When rhombohedral magnesium indium arsenide (MgIn2As2) (#166) is calculated with r2SCAN+rVV10, the formation energy from the elements is -0.40 eV atom⁻¹. When tetragonal ordered AuGa1.5Al0.5(104) (#123) is calculated with r²SCAN, the specific surface energy is 0.86 J m-2. We ran r2SCAN+U+rVV10 on monoclinic titanium tin oxide (TiSnO2) (#10) and found that its crystal density is 5.54 g/cm^3, its decomposition energy (negative if stable) is 59 meV/atom and its density of states at the Fermi energy is 0.24 per eV per atom. When MnNb2N3 (P63/mcm) is calculated with r²SCAN, the highest magnetic moment on any atom is 3.91 μ_B, the volume magnetization μ0M is 0.00 T, the Fermi-level spin polarization magnitude is 0.00 % and the E(lowest non-FM order) − E(FM) is -107 meV per magnetic atom. When tetragonal lutetium ruthenium oxide (Lu2RuO5) (#84) (nonmagnetic calculation) is calculated with r²SCAN, the mean atomic volume is 12.5 Å^3/atom. We ran r²SCAN on orthorhombic yttrium hafnium nitride (YHf3N3) (#58) and found that its total magnetic moment per atom is 0.00 μB per atom. We ran r²SCAN on monoclinic Mn2O(PO4) (#15) and found that its mean atomic volume is 11.4 Å^3/atom. When orthorhombic palladium germanide (Pd3Ge2) (#63) is calculated with r²SCAN, the modulus of elasticity in shear is 48 GPa and the Young's modulus (Y) is 129 GPa. We ran r²SCAN on trigonal platinum silver carbide (PtAgC) (#156) and found that its crystal density is 11.43 g/cm^3, its decomposition energy (negative if stable) is 773 meV/atom, its atomization energy per atom is 4.67 eV atom⁻¹ and its density of states at the Fermi energy is 0.37 per eV per atom. We ran r2SCAN+rVV10 on monoclinic strontium indium ruthenium oxide (SrInRuO5) (#15) and found that its highest magnetic moment on any atom is 1.55 μ_B, its volume magnetization μ0M is 0.00 T and its E(lowest non-FM order) − E(FM) is -153 meV per magnetic atom. When rhombohedral nickel iridium antimonide (NiIr3Sb12) (#148) is calculated with r²SCAN, the theoretical band gap is 0.00 eV. When monoclinic MnSn(PO4)2(10-1) (#11) is calculated with r2SCAN+U, the specific surface energy is 0.70 J m-2. When the (01-15) face of rhombohedral lanthanum rhodium antimonide (La3Rh2Sb3) (#166) is calculated with r²SCAN, the WF is 3.03 eV. When K2SrTc2O5F2 (I4/mmm) is calculated with r²SCAN, the mean atomic volume is 13.8 Å^3/atom. We ran r2SCAN+U+rVV10 on monoclinic CoInTeO5 (#14) and found that its highest magnetic moment on any atom is 2.60 μ_B, its volume magnetization μ0M is 0.00 T and its E(lowest non-FM order) − E(FM) is -3 meV per magnetic atom. We ran r²SCAN on orthorhombic ordered Sn0.5Ge0.5 (#51) and found that its bulk modulus K is 53 GPa. We ran r²SCAN on tetragonal titanium chromium silicide (TiCrSi2) (#123) (remark: the magnetic order is undecided) and found that its total magnetic moment per atom is 0.52 μB per atom. We ran r2SCAN+rVV10 on monoclinic NiBBi (#7) and found that its formation energy from the elements is -0.09 eV atom⁻¹. We ran r2SCANh on Na2MgMn2P2F2 (I4/mmm) and found that its Eg (r2SCANh) is 1.63 eV and its Eg,dir − Eg (r2SCANh) is 0.26 eV. We ran r²SCAN on trigonal Si4C4HCl (#156) and found that its mean atomic volume is 11.4 Å^3/atom. When NiPd5 (P4/mmm) is calculated with r²SCAN, the highest magnetic moment on any atom is 1.11 μ_B, the volume magnetization μ0M is 0.36 T, the Fermi-level spin polarization magnitude is 67 % and the E(lowest non-FM order) − E(FM) is 28 meV per magnetic atom. When CrFePtCu (P-1) is calculated with r²SCAN, the crystal density is 11.43 g/cm^3, the atomization energy per atom is 4.54 eV atom⁻¹ and the density of states at the Fermi energy is 0.668 per eV per atom. When the (01-12) surface of HfN (R-3m) is calculated with r²SCAN, the WF is 3.67 eV. Experiment gives HfN (Fm-3m) a work function of 3.7 eV. When KNbAs2 (C2/c) is calculated with r²SCAN, the crystal density is 3.55 g/cm^3 and the decomposition energy (negative if stable) is 298 meV/atom. When trigonal KNdAg6Sc3NbO12(2-1-12) (#149) is calculated with r²SCAN, the specific surface energy is 0.82 J m-2. When hexagonal palladium vanadium germanide (Pd2VGe) (#194) is calculated with r²SCAN, the mean atomic volume is 15.9 Å^3/atom. We ran r²SCAN on La5PbSi2O (I4/mcm) and found that its formation energy from the elements is -1.34 eV atom⁻¹. When tetragonal Ag2IrGa intermetallic (#99) is calculated with r²SCAN, the crystal density is 12.59 g/cm^3, the decomposition energy (negative if stable) is 117 meV/atom, the atomization energy per atom is 4.03 eV atom⁻¹ and the density of states at the Fermi energy is 0.33 per eV per atom. When monoclinic CaCoCrVSe6 (#8) is calculated with r²SCAN (remark: the magnetic order is undecided), the highest magnetic moment on any atom is 2.85 μ_B, the volume magnetization μ0M is 0.22 T, the Fermi-level spin polarization magnitude is 46 % and the E(lowest non-FM order) − E(FM) is 1 meV per magnetic atom. We ran r2SCAN+rVV10 on YHfSnN3 (P4/nmm) and found that its formation energy from the elements is -1.19 eV atom⁻¹. When chalcopyrite LiGaTe2 is calculated with r2SCANh, the theoretical band gap is 2.60 eV. Measurements on LiGaTe2 (I-42d) find a band gap of 2.31 eV (chalcopyrite). We ran r²SCAN on orthorhombic copper silicide (CuSi2) (#51) and found that its crystal density is 3.99 g/cm^3, its decomposition energy (negative if stable) is 42 meV/atom, its atomization energy per atom is 4.40 eV atom⁻¹ and its density of states at the Fermi energy is 0.10 per eV per atom.